Computed values

Calculations on CaLa₃Sn₁₂ (space group P4/mmm) with r2SCAN yield a bulk resistivity times mean free path along the axis where the product is largest of 12.8 ×10⁻¹⁶ Ω m². With r2SCAN+rVV10 shifted to the HSE06 gap, we obtain for K₂LaSmSe₄ (space group P2/m) a refractive index n for 589 nm light polarised normal to (001) of 2.30, a refractive index along the b axis at 589 nm of 2.49 and an a-axis refractive index at 589 nm of 2.49.